{"compound": "Ti₂Ru₄IrAl₃", "space_group": "P4mm", "method": "PBEsol", "formation enthalpy [eV per atom]": -0.8}
{"compound": "Cu₂Al₂SSe₃", "space_group": "C2", "system": "on the lattice of Cu2Ga2SSe3", "method": "LDA", "theoretical direct gap Eg,dir [eV]": 1.108}
{"compound": "LiAg3Cl4", "space_group": "P-43m", "system": "-3% biaxial strain in the (001) plane", "method": "HSE06", "theoretical band gap [eV]": 3.4}
{"compound": "SnPbGe2Si16", "space_group": "Pm", "method": "LDA", "theoretical band gap [eV]": 0.0}
{"compound": "ordered Hg₀.₂₅Zn₀.₇₅S", "space_group": "Cm", "method": "LDA", "remark": "doubtful: it includes the strain energy of another functional's geometry", "formation enthalpy [eV per atom]": -0.7}
{"compound": "Li₂MgSb", "space_group": "P6₃/mmc", "method": "PW91", "remark": "doubtful: the cell is unstable against strain in DFT", "second-order elastic constant C11 [GPa]": 24.33, "second-order elastic constant C12 [GPa]": 49.68, "second-order elastic constant C13 [GPa]": 8.03, "second-order elastic constant C33 [GPa]": 55.01, "second-order elastic constant C44 [GPa]": 12.25}
{"compound": "wurtzite ZnSe", "space_group": "P6₃mc", "method": "PBE", "a-axis lattice constant [Å]": 4.050, "lattice constant c [Å]": 6.652, "density [g cm⁻³]": 5.073, "average nearest-neighbor distance [Å]": 2.483, "experimental value": "a = 3.98, c = 6.53 Å (wurtzite), density = 5.26 g/cm³ (wurtzite, 300 K)"}
{"compound": "La2ScAl3O9", "space_group": "Cmmm", "method": "PBEsol", "remark": "doubtful: it includes the strain energy of another functional's geometry", "formation enthalpy [eV per atom]": -3.2}